DFT results

perovskite-phase BaTiO3 with 2 indium substituted for titanium and 1 oxygen vacancy for every 8 formula units, lowest-energy configuration found, zero stress, space group P1, pseudocubic axes with a ≤ b ≤ c by DFT (LDA) (remark: not checked against measurements; the cell is polar, so this may be a frozen ferroelectric's response; includes local shifts around the defects) => P_ionic from formal oxidation states 12.0 μC cm⁻²